C20H32Ag2N6O6P2 (space group P-1, No. 2) by r2SCAN+rVV10 -> electron mass 8° off the a-axis 3.3 mₑ, electron effective mass at 15° from the normal to the ac plane 15 mₑ
Li2AlBS4 (space group I-4) by r2SCAN -> ab-plane effective electron mass 0.47 mₑ, electron effective mass along the c axis 0.40 mₑ
LiGeTe2 (space group P-1, No. 2) by r2SCAN+rVV10 -> electron mass 22° off the a-axis 0.24 mₑ, effective electron mass at 16° to the [1−1−1] direction 0.38 mₑ, electron effective mass at 22° from the normal to the ac plane 0.51 mₑ
NaCd2CrF8 (space group Cmmm) by r2SCAN+U -> electron mass parallel to the a-axis 0.86 mₑ, electron effective mass along b 2.3 mₑ, electron effective mass along the c axis 3.3 mₑ
Li2Ti2Pt2GaAl (space group P-4m2, No. 115) by r2SCAN -> ab-plane effective electron mass 1.0 mₑ, electron effective mass along the c axis 0.76 mₑ
Fr2SnO3 (space group Cmcm, No. 63) by r2SCAN -> electron effective mass along the c axis 0.28 mₑ, electron mass parallel to the a-axis 0.30 mₑ, electron effective mass along b 0.33 mₑ
Rb2SrV4O12 (space group P4/nbm, No. 125) by r2SCAN -> ab-plane effective electron mass 4.1 mₑ, electron effective mass along the c axis 7.0 mₑ
MnNbO4 (space group P2/c, No. 13) by r2SCAN+U -> effective electron mass at 20° to the [10−1] direction 0.96 mₑ, electron effective mass m* along a direction tilted 23° from the reciprocal axis a* 1.9 mₑ, electron effective mass along b 2.0 mₑ
CsUH2Br8 (space group P-1, No. 2) by r2SCAN+rVV10 -> electron mass 7° off the a-axis 11 mₑ, effective electron mass at 11° to the [11−1] direction 40 mₑ
Li6TiI8 (space group R-3m, No. 166) by r2SCAN+U+rVV10 -> ab-plane effective electron mass 16 mₑ, electron effective mass along the c axis 24 mₑ
RbAcW2O8 (space group C2/m, No. 12) by r2SCAN -> out-of-plane (⊥ ab) electron effective mass m* 5.9 mₑ, electron mass parallel to the a-axis 10 mₑ, electron effective mass along b 11 mₑ
NaLiY2S4 (space group Imma, No. 74) by r2SCAN -> electron effective mass along b 0.51 mₑ, electron mass parallel to the a-axis 0.52 mₑ, electron effective mass along the c axis 0.53 mₑ
14H-silicon carbide (space group P3m1, No. 156) by r2SCAN -> ab-plane effective electron mass 0.34 mₑ [experimental value: SiC (4H, P63mc): electron mass 0.42 m_e (in the basal plane, 298 K)]
Y2Ag2Se3S (space group Cm) by r2SCAN -> electron mass 3° off the c-axis 0.34 mₑ, electron effective mass along b 0.41 mₑ, electron effective mass m* along a direction tilted 3° from the reciprocal axis a* 0.71 mₑ
Cs2Li2NpS4 (space group C2/m) by r2SCAN+rVV10 -> electron effective mass along b 3.0 mₑ
NaPdIO6 (space group P-31c, No. 163) by r2SCAN -> ab-plane effective electron mass 3.5 mₑ, electron effective mass along the c axis 35 mₑ